| compound | symmetry | method | result |
|---|---|---|---|
| FeGe2F6 | C2/c | r²SCAN+U+rVV10 | nearest neighbours (Ge–F) 1.88 Å; nearest neighbours (Fe–F) 2.06 Å |
| InPd8P2 | C2/m | r2SCAN meta-GGA | states at the Fermi level 0.33 per eV per atom |
| ZrIrSi | Pnma | r2SCAN meta-GGA | electrons per atom (filled shells, Zr 4d) 3.1; band centre from the Fermi level (filled shells, Zr 4d) -2.68 eV; electrons per atom (filled shells, Ir 5d) 8.0; band centre from the Fermi level (filled shells, Ir 5d) -3.58 eV; electrons per atom (filled shells, Si 3p) 2.9; band centre from the Fermi level (filled shells, Si 3p) -4.10 eV |
| AlPd6Sr2Si | C2/m | r2SCAN meta-GGA | states at the Fermi level per eV per atom of its element (Sr 4d) 0.19; states at the Fermi level per eV per atom of its element (Pd 4d) 0.16; states at the Fermi level per eV per atom of its element (Al 3p) 0.41; states at the Fermi level per eV per atom of its element (Si 3p) 0.54 |
| Cr2Cu2O7 | C2/c | r²SCAN+U | calculated least direct gap 0.21 eV |
| CoSc3 | Immm | r2SCAN meta-GGA | reflectance (450 nm) 50 %; reflectance (550 nm) 48 %; reflectance (633 nm) 50 %; reflectance (650 nm) 51 % |
| Ga2Rh4FeY | P4/mmm | r2SCAN meta-GGA | bulk modulus 177 GPa |
| C18H14N4O2 | P-1 | r²SCAN+rVV10 | mean Bader charge (C) 0.32 e; mean Bader charge (H) 0.15 e; mean Bader charge (O) -1.24 e; mean Bader charge (N) -1.31 e |
| Bi2Y2O | C2/m | HSE06 hybrid DFT | calculated band gap with spin-orbit coupling 0.00 eV |
| Ru2DyBa3O9 | P6_3/mmc | r2SCAN meta-GGA | nearest neighbours (Ru–O) 1.93 Å; nearest neighbours (Dy–O) 2.21 Å; nearest neighbours (Ba–O) 2.85 Å |
| TiPdIn | P63/mmc | r2SCAN meta-GGA | resistivity times mean free path along worst axis 29.8 ×10⁻¹⁶ Ω m² |
| cubic Ti2CuS4 | - | r2SCAN meta-GGA | absorption of a small sphere in water (400 to 700 nm) 18 μm²/μm³; absorption of a small sphere in water (700 to 1350 nm) 6.6 μm²/μm³ |